DFT results

- PbGa2BaO6 in R-3: r²SCAN+D3(BJ) cell volume per atom 15.6 A^3/atom
- AlNi2Li in P4/mmm: DFT (LDA) cell volume per atom 10.8 A^3/atom